| Formula | System | Functional | Remark | Lower limit of log10 of the uptake rate on Mo(110) over that on ZrO2 (250 °C) | Lower limit of log10 of the uptake rate on Mo(110) over that on ZrO2 (400 °C) | Lower limit of log10 of the uptake rate on Mo(110) over that on ZrO2 (550 °C) | Upper limit of log10 of the uptake rate on Mo(110) over that on ZrO2 (250 °C) | Upper limit of log10 of the uptake rate on Mo(110) over that on ZrO2 (400 °C) | Upper limit of log10 of the uptake rate on Mo(110) over that on ZrO2 (550 °C) |
|---|---|---|---|---|---|---|---|---|---|
| bare Mo(110) versus hydroxylated monoclinic ZrO2(-111), with 4.5 bridging OH per nm² | initial uptake of MoCl5 after the inhibitor acetylacetone (enol) (100 Pa; a full layer wherever it stays), precursor at 10 Pa | transition-state theory on rev-vdW-DF2//r2SCAN+rVV10 (no better than guessing on published processes) | this method missed its lab check on sticking probabilities; first steps on ideal surfaces, not a film's selectivity; the limits are for a further step that takes 1 s or no time; this approach missed its lab check on selectivity; uptake on Mo(110) is rough; uptake on ZrO2 may be too high | 3.9 | 0.0 | -2.6 | 19.9 | 12.7 | 10.3 |